Simulation summary

We ran DFT-LDA on Zn4Se3Te (Pmm2) and found that its frequency of the lowest Γ-point optical mode (negative values denote imaginary frequencies) is 54.58 cm-1. When RuCuAl4 (R-3m, #166) is calculated with MACE-MPA-0 (machine-learned potential), the frequency of the lowest Γ-point optical mode (negative values denote imaginary frequencies) is 88.34 cm-1. We ran CHGNet 0.3.0 (machine-learned potential) on antiperovskite Ca3SnO (+0.75% isotropic strain within the (111) plane) and found that its frequency of the lowest Γ-point optical mode (negative values denote imaginary frequencies) is -192.3 cm-1. When NiAuIn2 (R3m) is calculated with DFT (PBEsol), the frequency of the lowest Γ-point optical mode (negative values denote imaginary frequencies) is 50.14 cm-1.